formula; space group; theory; volume [Å³/atom]
rhombohedral bismuth zinc titanate (Bi₂ZnTiO₆); R3; DFT (r2SCAN); 12.8